Computed values

## NH₃* → NH₂* + H* on acac-precovered Mo(110) (2.3 acac/nm²), 1.75 nm² cell, acac: acetylacetonate
harmonic transition-state theory on RPBE//rev-vdW-DF2 results
remark: the layer has a lower arrangement that the search missed
log10 of the forward rate constant in s⁻¹ (200 °C): 4.8
log10 of the forward rate constant in s⁻¹ (300 °C): 6.2
log10 of the forward rate constant in s⁻¹ (400 °C): 7.2